With PBE, we obtain for low cristobalite (SiO2) a lowest optical phonon frequency at Γ (imaginary shown as negative) of 38.74 cm-1.

Calculations on C1 In1 Ti2 (P63/mmc, No. 194) (pressure: 3 GPa) with CHGNet 0.3.0 (machine-learned potential) yield a lowest optical phonon frequency at Γ (imaginary shown as negative) of 43.02 cm-1.